We ran r2SCAN on Al-substituting Ti at the [001] symmetric tilt Σ5 (210) grain boundary in CsCl-type NiAl (solute swapped for an Al atom 2.1 Å from the plane of the boundary, one per 0.73 nm² of boundary area) (remark: not checked against measurements) and found that its bulk-to-segregation-site energy difference for the solute, substitutional in bulk NiAl as reference (negative = exothermic segregation) is -0.17 eV.